At the r²SCAN level, Pd4Ag3Te (space group I4/mmm) shows a resistivity times mean free path along worst axis of 21.3 ×10⁻¹⁶ Ω m².

According to r²SCAN, Ti2NiIr2CuGa2 (space group P-4m2) has a net moment of 0.00 μB/atom.

At the r²SCAN level, Sc5SiO5 (space group C2/m) shows a mean Bader basin volume (Sc) of 10.1 Å³, a mean Bader basin volume (Si) of 26.0 Å³ and a mean Bader basin volume (O) of 16.2 Å³.

According to r²SCAN, Ba2In6Sn (space group P-3m1) has a colour CIELAB (L*) of 82, a colour CIELAB (a*) of 4, a colour CIELAB (b*) of -2 and a colour CIELAB (C*) of 5.

According to r²SCAN, Ti5TaAl4 (space group P4/mmm) has a volume of 16.5 Å³/atom.

According to r²SCAN, Rb3Pr2SmO6 (space group C2/m) has an electron density of states mass of 1.3 m_e, an effective density of conduction states at 300 K of 3.8e+19 per cm³, a distance to the next conduction band of 0.72 eV, a hole mass of 3.5 m_e, a hole density of states mass of 12 m_e and an effective density of valence states at 300 K of 9.8e+20 per cm³.

According to r²SCAN+rVV10, La6Ge2SeS3 (space group C2/m) has a volume of 27.7 Å³/atom.

At the r²SCAN level, RaGeN2 (space group Cmce) shows a field gradient Vzz (Ra) of 36.8 ×10²¹ V/m², a field gradient's asymmetry (Ra) of 0.84, a field gradient Vzz (Ge) of 4.16 ×10²¹ V/m², a field gradient's asymmetry (Ge) of 0.18, a quadrupole coupling size (Ge) of 19.7 MHz and a highest NQR line (Ge) of 3.28 MHz.

According to r²SCAN, WNi3 (space group I4/mmm) has a shear modulus of 108 GPa, a Young's modulus of 286 GPa, a Poisson ratio of 0.33, a density of 12.9 g/cm³, a hydrostatic bulk modulus of 274 GPa and a universal anisotropy index of 0.92.

At the r²SCAN shifted to the HSE06 gap level, crawfordite (Na3Sr(CO3)(PO4)) shows a refractive index at 589 nm (along b) of 1.54, a refractive index at 589 nm (at 13° from c) of 1.59 and a refractive index at 589 nm (at 15° from a) of 1.60. Experiment gives it a refractive index of 1.52 (crawfordite, at 589 nm, least principal value).

According to r²SCAN, LaC6N9 (space group Cmcm) has a mean electron mass of 1.40 m_e.

At the r²SCAN level, Ni2RhP (space group Cmcm) shows an electrons per atom (filled shells, Ni 3d) of 8.8, a band centre from the Fermi level (filled shells, Ni 3d) of -2.11 eV, an electrons per atom (filled shells, Rh 4d) of 8.3, a band centre from the Fermi level (filled shells, Rh 4d) of -2.66 eV, an electrons per atom (filled shells, P 3p) of 3.6 and a band centre from the Fermi level (filled shells, P 3p) of -6.06 eV.

According to r²SCAN+U+rVV10, Co(NH3)2Cl2 (space group C2/m) has a computed band gap of 3.30 eV.

According to r²SCAN, Cs3RbCr2O8 (space group P-3m1) has an electrons per atom (filled shells, Cs 5p) of 5.9, a band centre from the valence band top (filled shells, Cs 5p) of -6.10 eV, an electrons per atom (filled shells, Rb 4p) of 6.0, a band centre from the valence band top (filled shells, Rb 4p) of -8.51 eV, an electrons per atom (filled shells, Cr 3d) of 3.9 and a band centre from the valence band top (filled shells, Cr 3d) of -3.11 eV.

At the r²SCAN level, LiCeSn (space group P6_3mc) shows a nearest neighbours (Li–Sn) of 2.77 Å and a nearest neighbours (Li–Ce) of 3.21 Å.

According to r²SCAN, Y3SnN (space group Pm-3m) has a volume of 22.0 Å³/atom.